Ag3Hg2In3Te6Se2 in P1 by r2SCAN => E_mix (ref. Ag3Hg2In3Te8 and Ag3Hg2In3Se8, both P-4) 8.554 meV atom⁻¹
Ag3Hg2In3Te2Se6 in P1 by r2SCAN => E_mix (ref. Ag3Hg2In3Te8 and Ag3Hg2In3Se8, both P-4) 8.022 meV atom⁻¹